Simulation summary

At the r2SCAN level, the (100) face of tetragonal SrIrBN in P4/nmm, no. 129 (13.1 Å film) shows a density of states within about 0.2 eV of the Fermi energy of 0.425 states/eV per atom.

According to optPBE-vdW, the (110) face of tetragonal Rh5Pd intermetallic in P4/mmm, no. 123 (7.6 Å film) has a density of states within about 0.2 eV of the Fermi energy of 1.886 states/eV per atom.

According to r2SCAN, a slab model of the (001) surface of NiAu2Zn2 intermetallic (about 11 Å thick (on the ordered crystal's own axes), with Li for the outermost Zn) has a density of states within about 0.2 eV of the Fermi energy of 0.382 states/eV per atom.

At the r2SCAN+SOC level, the (010) face of monoclinic copper iodide (Cu2I3) in Cc, no. 9 (6.1 Å film) shows a density of states within about 0.2 eV of the Fermi energy of 1.102 states/eV per atom.

At the r2SCAN level, a slab model of the (101) surface of Zr3Fe2Au intermetallic (about 9 Å thick (on the ordered crystal's own axes), with Ru for the outermost Fe) shows a density of states within about 0.2 eV of the Fermi energy of 0.659 states/eV per atom, a spin polarisation of the electronic states near the Fermi level of 9.60 % and a highest spin magnetic moment among all atomic sites of 2.299 μB.

According to HSE06, the (100) face of tetragonal Fe3Co intermetallic in P4/nmm, no. 129 (8.4 Å film) has a density of states within about 0.2 eV of the Fermi energy of 0.277 states/eV per atom, a spin polarisation of the electronic states near the Fermi level of -16.28 % and a highest spin magnetic moment among all atomic sites of 3.332 μB.

According to PBEsol, the (110) face of tetragonal Zr2RuZn intermetallic in P4/mmm, no. 123 (9.2 Å film) has a density of states within about 0.2 eV of the Fermi energy of 0.647 states/eV per atom.

According to WC, the (110) face of tetragonal Y2CoAl intermetallic in P4/mmm, no. 123 (4.8 Å film) has a density of states within about 0.2 eV of the Fermi energy of 1.301 states/eV per atom and a highest spin magnetic moment among all atomic sites of 0.929 μB.

According to PBEsol, the (100) face of tetragonal Zr2ZnAl intermetallic in I4/mmm, no. 139 (6.4 Å film) has a density of states within about 0.2 eV of the Fermi energy of 1.056 states/eV per atom.

According to HSE06+D3(BJ), a free-standing 2D crystal of monoclinic TaSnSSe3 in Pm, no. 6 (1 layer) has a density of states within about 0.2 eV of the Fermi energy of 0.325 states/eV per atom.

At the HSE06 level, the (100) face of tetragonal Sn2Si3C2Ge3 in I-4m2, no. 119 (5.6 Å film) shows a density of states within about 0.2 eV of the Fermi energy of 0.328 states/eV per atom.

According to GAM, the (100) surface of SnSi4C2Ge3 in Imm2 (5.2 Å film) has a density of states within about 0.2 eV of the Fermi energy of 0.381 states/eV per atom.

According to PBEsol, the (100) surface of FeIr2 in C2/m (9.3 Å film) (remark: not the ground state) has a density of states within about 0.2 eV of the Fermi energy of 1.276 states/eV per atom, a spin polarisation of the electronic states near the Fermi level of 1.14 % and a highest spin magnetic moment among all atomic sites of 2.277 μB.

According to r2SCAN, the (110) surface of FeCoPdNi in P4mm (3.6 Å film) has a density of states within about 0.2 eV of the Fermi energy of 0.685 states/eV per atom and a highest spin magnetic moment among all atomic sites of 3.227 μB.

According to HSE06, the (11-20) face of trigonal hafnium zirconium oxide (HfZrO) in P3m1, no. 156 (6.5 Å film) has a density of states within about 0.2 eV of the Fermi energy of 0.399 states/eV per atom.

At the rev-vdW-DF2 level, hexagonal La3CSb in P63/mmc, no. 194 shows a density of states within about 0.2 eV of the Fermi energy of 1.028 states/eV per atom.

At the HSE06 level, the (100) face of tetragonal TaNb2Mo5 intermetallic in I4/mmm, no. 139 (4.5 Å film) (remark: doubtful) shows a density of states within about 0.2 eV of the Fermi energy of 0.996 states/eV per atom.

At the N12 level, the (001) face of tetragonal Mg2PdSn2 intermetallic in I41/amd, no. 141 (9.8 Å film) (remark: doubtful) shows a density of states within about 0.2 eV of the Fermi energy of 0.447 states/eV per atom.

According to HSEsol, the (100) face of tetragonal silver(II) sulphate (AgSO4) in I-4, no. 82 (11.7 Å film) has a density of states within about 0.2 eV of the Fermi energy of 0.418 states/eV per atom.

According to r2SCAN, the (001) face of orthorhombic gold tin antimonide (AuSnSb) in Pbca, no. 61 (6.6 Å film) has a density of states within about 0.2 eV of the Fermi energy of 0.340 states/eV per atom.

At the r2SCAN level, the (11-20) face of hexagonal ScZnIn intermetallic in P63mc, no. 186 (4.5 Å film) shows a density of states within about 0.2 eV of the Fermi energy of 0.647 states/eV per atom.

At the PBEsol level, the (110) face of fcc platinum (9.7 Å film) shows a density of states within about 0.2 eV of the Fermi energy of 1.867 states/eV per atom.

According to r2SCAN, hexagonal Y3NiGa3Sn2 intermetallic in P-62m, no. 189 has a density of states within about 0.2 eV of the Fermi energy of 0.461 states/eV per atom.

According to PBEsol, ZrTi4Co in P4/mmm has a density of states within about 0.2 eV of the Fermi energy of 1.029 states/eV per atom, a spin polarisation of the electronic states near the Fermi level of -0.49 % and a highest spin magnetic moment among all atomic sites of 0.354 μB.